Q: What does r2SCAN on HSE06 geometries give for hydrogen in an interstitial position (Hᵢ) in alpha-quartz SiO₂ (charge 0, spin 1/2, about C2 symmetry, nucleus: O with 2 Si at 1.61 Å, 2.31 Å from the atom with the most spin, mean of 2 alike) (remark: this charge is never the stable one)?
A: The quadrupolar coupling constant χ of oxygen-17 is -5.29 MHz and the integrated spin magnetization in the atom's Voronoi volume is 0.028 electrons.

Task: estimate the r2SCAN on HSE06 geometries result for an oxygen–hafnium divacancy (V_O–V_Hf) in ferroelectric orthorhombic HfO₂ (charge -3, spin 1/2, on the O site with 3 Hf at a mean 2.10 Å, about C1 symmetry, nucleus: O with 4 Hf at 2.07 to 2.25 Å, 5.41 Å from the atom with the most spin) (remark: the electron may be partly the host's own).
Answer: quadrupolar coupling constant χ of oxygen-17 -1.27 MHz and integrated spin magnetization in the atom's Voronoi volume 0.015 electrons

Q: What does r2SCAN on HSE06 geometries give for an oxygen–germanium divacancy (V_O–V_Ge) in rutile GeO₂ in #136 (charge -1, spin 1/2, about Cs symmetry, nucleus: O with 2 Ge at 1.90 to 1.91 Å, with the most spin)?
A: The quadrupolar coupling constant χ of oxygen-17 is -10.9 MHz and the integrated spin magnetization in the atom's Voronoi volume is 0.776 electrons.

Q: What does r2SCAN on HSE06 geometries give for an oxygen vacancy (V_O) in alpha-Al₂O₃ in #167 (charge -1, spin 1/2, about C1 symmetry, nucleus: O with 4 Al at 1.82 to 1.97 Å, 1.89 Å from the atom with the most spin) (remark: this charge is never the stable one)?
A: The quadrupolar coupling constant χ of oxygen-17 is 2.25 MHz and the integrated spin magnetization in the atom's Voronoi volume is 0.044 electrons.

Task: estimate the r2SCAN on HSE06 geometries result for a gold-on-zinc substitution (Au_Zn) in B4 ZnO (charge +2, spin 1/2, about Cs symmetry, nucleus: O with 1 Au at 2.02 Å and 3 Zn at 2.02 to 2.05 Å, 2.79 Å from the atom with the most spin).
Answer: quadrupolar coupling constant χ of oxygen-17 -6.19 MHz and integrated spin magnetization in the atom's Voronoi volume 0.014 electrons

Task: estimate the r2SCAN on HSE06 geometries result for interstitial oxygen (Oᵢ) in ordered Hf₀.₅Zr₀.₅O₂ in #7 (polar orthorhombic phase, Hf and Zr in alternate (001) planes, charge -1, spin 1/2, about C1 symmetry, nucleus: O with 1 O at 2.00 Å, 2 Zr at 2.07 to 2.09 Å and 1 Hf at 2.33 Å, part of the defect, 2.0 Å from the atom with the most spin) (remark: this charge is never the stable one).
Answer: quadrupolar coupling constant χ of oxygen-17 -6.07 MHz and integrated spin magnetization in the atom's Voronoi volume 0.375 electrons

Q: What does HSE06 give for a tungsten-on-titanium substitution (W_Ti) in rutile TiO₂ (charge +1, spin 1/2, about D2h symmetry, nucleus: O with 3 Ti at 1.94 to 1.97 Å, 4.62 Å from the atom with the most spin, mean of 4 alike) (remark: the sign means little, as η is near 1)?
A: The quadrupolar coupling constant χ of oxygen-17 is 1.63 MHz and the η_EFG is 0.97.

Task: estimate the r2SCAN on HSE06 geometries result for a defect pair of an oxygen vacancy and a magnesium-on-gallium substitution (V_O–Mg_Ga) in monoclinic Ga₂O₃ (charge 0, spin 1/2, on the O site with 3 Ga at a mean 1.91 Å and the Ga site with 6 O at a mean 2.00 Å, about C1 symmetry, nucleus: O with 4 Ga at 1.87 to 2.07 Å, 1.87 Å from the atom with the most spin) (remark: this charge is never the stable one).
Answer: quadrupolar coupling constant χ of oxygen-17 -2.42 MHz and integrated spin magnetization in the atom's Voronoi volume 0.041 electrons

Task: estimate the r2SCAN on HSE06 geometries result for a titanium-on-zirconium substitution (Ti_Zr) in m-ZrO₂ (charge +1, spin 1/2, about C1 symmetry, nucleus: O with 3 Zr at 2.16 to 2.24 Å and 1 Ti at 2.29 Å, 2.85 Å from the atom with the most spin) (remark: a lower, rearranged state exists).
Answer: quadrupolar coupling constant χ of oxygen-17 -1.61 MHz and integrated spin magnetization in the atom's Voronoi volume 0.020 electrons

Task: estimate the r2SCAN on HSE06 geometries result for a platinum-on-gallium substitution (Pt_Ga) in ZnGaInO₄ in #10 (Ga and Zn ordered in rows, charge 0, spin 1/2, about Cs symmetry, nucleus: O with 2 Ga at 1.88 to 2.15 Å and 2 Zn at 1.99 Å, 3.61 Å from the atom with the most spin) (remark: the sign means little, as η is near 1).
Answer: quadrupolar coupling constant χ of oxygen-17 -2.39 MHz

Task: estimate the r2SCAN on HSE06 geometries result for N on O's site in bixbyite In2O3 in Ia-3 (charge 0, spin 1/2, about C1 symmetry, nucleus: O with 4 In at 2.11 to 2.27 Å, 2.88 Å from the atom with the most spin) (remark: the sign means little, as η is near 1).
Answer: quadrupolar coupling constant χ of oxygen-17 -2.21 MHz

Q: What does r2SCAN on HSE06 geometries give for a fluorine-on-oxygen substitution (F_O) in HfSiO₄ in #141 (charge 0, spin 1/2, about Cs symmetry, nucleus: O with 1 Si at 1.64 Å and 2 Hf at 2.10 to 2.29 Å, 2.85 Å from the atom with the most spin, mean of 2 alike) (remark: this charge is never the stable one; the sign means little, as η is near 1)?
A: The quadrupolar coupling constant χ of oxygen-17 is -2.57 MHz.